formula	space group	case	method	remark	result
beta′-AgZn	-	-	rVV10	-	electronic density of states near the Fermi level (within about 0.2 eV) 0.258 states/eV per atom; mean Fermi velocity ⟨vF⟩ 13.85 10⁵ m/s
tellurium(II) bromide (TeBr2)	#136	constrained to the TeI2 lattice	HSE06@PBE	-	calculated smallest direct gap 1.075 eV
In5Al2P4As3	#160	-	PBE	doubtful: the gap is so narrow that the bands may be inverted	directionally averaged hole effective mass (harmonic mean) 0.096 m_0
L12 VPt3	-	-0.5% equibiaxial strain in (111)	MEAM (force field)	-	strain energy per atom 0.947 meV per atom; mean in-plane stress σ∥ (positive = tensile) -2.137 GPa
cubic Rb3Bi	-	constrained to the Cs3Bi lattice	WC	doubtful	electronic density of states near the Fermi level (within about 0.2 eV) 0.046 states/eV per atom
HfZrO4	Pc	at 5 GPa	PBEsol	-	effective mass of electrons 1.33 m_0
Cr3InN4	#221	-	LDA	not the ground state	total magnetic moment per atom 0.9 μB per atom
Sb2Te3	-	sheet	HSE03	-	calculated band gap Eg 1.0 eV
lanthanum scandium oxide (LaScO3)	#164	-	PBEsol	-	effective mass of electrons 1.66 m_0
CuTe2Br	#14	-	LDA	doubtful	effective mass of electrons 0.60 m_0
tritin tetranitride (Sn3N4)	#159	-	PBEsol	-	elastic stiffness constant C33 185.1 GPa; elastic stiffness constant C44 42.40 GPa
InS	P-6m2	on the lattice of InSe	PBE+D3(BJ)	-	avg. NN distance rNN 2.580 angstrom; mean distance between the sulfur site and the 3 closest atoms 2.580 angstrom